r2SCAN-D4//ωB97X-D3(BJ) gives the gas-phase reaction SiCl3(CH2CH2CH3) + B(OH)(OSiH3)2 → SiCl2(CH2CH2CH3)(OB(OSiH3)2) + HCl (second reactant: a molecular model of boron's hydroxyl; surface modeled: silica) (remark: not checked against measurements) a reaction enthalpy at 298 K of -17.2 kJ/mol.
rev-vdW-DF2//r2SCAN+rVV10 gives the reaction Si(OH)(OtBu)3 → C12H27O4Si* + H* (by O-H scission; Si(OH)(OtBu)3 = tris(tert-butoxy)(hydroxy)silane) on clean (110) surface of molybdenum (1.12 nm² cell) (remark: not checked against measurements) a reaction energy (from the separated reactants to the adsorbed products, with the surface annealed) of -3.15 eV.